With rev-vdW-DF2, we obtain for a 2D slab of MoSSe an electron affinity χ of 4.33 eV.
With LAK, we obtain for Ga substituting for Si (site 1 of 4) in TiNbSi4 (Pmma) (12.5% Ga) (remark: doubtful: the average over energy may be far from the value at the Fermi level itself, and can even change the other way) a density of states within about 0.4 eV of the Fermi energy of 0.279 states/eV per atom.
Calculations on a 2D slab of HfSSe (#11) (1L) with DFT-LDA yield an electron affinity χ of 5.37 eV.
Calculations on the (0 0 1) surface plane of FeB-type TiSi (#62) (d_slab = 7.4 Å) with rev-vdW-DF2 (remark: doubtful: it includes the strain energy of another functional's geometry) yield a surface formation energy of 2.70 J m-2.
With DFT (PBE), we obtain for 1H-CaAlSi a density of states within about 0.2 eV of the Fermi energy of 0.337 states/eV per atom and a ⟨v_F⟩ of 6.630 10⁵ m/s.
Calculations on the (10-10) surface plane of hexagonal ZnS (d_slab = 10.0 Å) with PBE0@PBE yield an electron affinity χ of 3.14 eV. As measured, ZnS (zincblende, F-43m) has an electron affinity of 3.9 eV.
Calculations on the (11-20) surface plane of PdAuSn2 (#164) (d_slab = 6.2 Å) with DFT (PBEsol) yield a mean nearest-neighbour distance of 2.685 angstrom, a slab thickness between the outermost nuclei of 4.044 angstrom and a minimum nearest-neighbour distance of 2.639 angstrom.
With PET-MAD-S 1.6 (machine-learned potential), we obtain for Hg4Zn4SeS3Te4 (Pm) a formation energy per atom of -0.43 eV per atom.